{"formula": "MgBeSn2As4", "sg": "I-4", "case": "(100) surface, 14.4 Å film", "xc": "DFT-HSE06", "avg. NN distance r_NN [Å]": 2.409, "distance between the top and bottom atomic planes of the slab [Å]": 14.56, "shortest interatomic distance d_min [Å]": 2.252}
{"formula": "Se3 Te3 Ti1 Zr2", "sg": "Cm", "case": "atomically thin sheet, 2 layers", "xc": "r2SCAN+D3(BJ)", "avg. NN distance r_NN [Å]": 2.690, "vertical height h between the lowest and highest atoms [Å]": 10.17, "average interlayer spacing [Å]": 6.526}
{"formula": "Ag3 Y4 Zn1 (110) surface", "sg": "P4/mmm", "case": "12.6 Å film", "xc": "DFT-r2SCAN", "avg. NN distance r_NN [Å]": 3.047, "distance between the top and bottom atomic planes of the slab [Å]": 10.27, "shortest interatomic distance d_min [Å]": 2.986}
{"formula": "Cu1 Pd2 Ta1 (110) surface", "sg": "P4/mmm", "case": "4.0 Å film", "xc": "DFT-r2SCAN", "avg. NN distance r_NN [Å]": 2.590, "distance between the top and bottom atomic planes of the slab [Å]": 1.987, "shortest interatomic distance d_min [Å]": 2.566}
{"formula": "C2 Ga1 Mg1 V4 (11-20) surface", "sg": "P-6m2", "case": "4.4 Å film", "xc": "DFT-r2SCAN", "avg. NN distance r_NN [Å]": 2.128, "distance between the top and bottom atomic planes of the slab [Å]": 3.223, "shortest interatomic distance d_min [Å]": 1.892}
{"formula": "Al2 Co2 Cu3 (11-20) surface", "sg": "R3m", "case": "6.5 Å film", "xc": "DFT-r2SCAN", "avg. NN distance r_NN [Å]": 2.432, "distance between the top and bottom atomic planes of the slab [Å]": 5.675, "shortest interatomic distance d_min [Å]": 2.285}
{"formula": "Au4 Cu1 Ga2 Sr1 (10-10) surface", "sg": "R-3m", "case": "6.3 Å film", "xc": "DFT-r2SCAN", "avg. NN distance r_NN [Å]": 2.639, "distance between the top and bottom atomic planes of the slab [Å]": 5.827, "shortest interatomic distance d_min [Å]": 2.504}
{"formula": "Al4 Ga1 Pt1 (110) surface", "sg": "I41/amd", "case": "6.3 Å film", "xc": "DFT-r2SCAN", "avg. NN distance r_NN [Å]": 2.509, "distance between the top and bottom atomic planes of the slab [Å]": 4.524, "shortest interatomic distance d_min [Å]": 2.479}
{"formula": "La1 Na1 Se2 (11-20) surface", "sg": "R-3m", "case": "13.0 Å film", "xc": "DFT-HSE06", "avg. NN distance r_NN [Å]": 2.926, "distance between the top and bottom atomic planes of the slab [Å]": 10.91, "shortest interatomic distance d_min [Å]": 2.869}
{"formula": "Cs1 Cu5 Se3 (100) surface", "sg": "Pmma", "case": "19.8 Å film", "xc": "DFT-r2SCAN", "avg. NN distance r_NN [Å]": 2.517, "distance between the top and bottom atomic planes of the slab [Å]": 19.35, "shortest interatomic distance d_min [Å]": 2.254}
{"formula": "Rh2 Sr1 Zn1 (11-20) surface", "sg": "R-3m", "case": "10.9 Å film", "xc": "DFT-r2SCAN", "avg. NN distance r_NN [Å]": 2.601, "distance between the top and bottom atomic planes of the slab [Å]": 8.944, "shortest interatomic distance d_min [Å]": 2.482}
{"formula": "Pt4 S3 Se3 Te2", "sg": "Cm", "case": "atomically thin sheet, 2 layers", "xc": "r2SCAN+D3(BJ)", "avg. NN distance r_NN [Å]": 2.489, "vertical height h between the lowest and highest atoms [Å]": 18.80, "average interlayer spacing [Å]": 10.61}
{"formula": "Ni1 Pt1 Ta4 (101) surface", "sg": "P4/mcc", "case": "5.9 Å film", "xc": "DFT-r2SCAN", "avg. NN distance r_NN [Å]": 2.555, "distance between the top and bottom atomic planes of the slab [Å]": 4.280, "shortest interatomic distance d_min [Å]": 2.439}
{"formula": "La3 N6 W2 (101) surface", "sg": "I4/mmm", "case": "3.9 Å film", "xc": "DFT-r2SCAN", "avg. NN distance r_NN [Å]": 2.045, "distance between the top and bottom atomic planes of the slab [Å]": 2.969, "shortest interatomic distance d_min [Å]": 1.812}
{"formula": "TiBi2", "case": "(101) film, about 9 Å thick, with Pb for the outermost Bi", "xc": "DFT-PBEsol", "avg. NN distance r_NN [Å]": 2.813, "vertical height h between the lowest and highest atoms [Å]": 7.316, "substituent–host NN distance in the slab [Å]": 2.912}
{"formula": "iron(II) niobate (010) surface", "sg": "C2/m", "case": "5.6 Å film", "xc": "DFT-HSE06", "avg. NN distance r_NN [Å]": 1.864, "distance between the top and bottom atomic planes of the slab [Å]": 4.521, "shortest interatomic distance d_min [Å]": 1.737}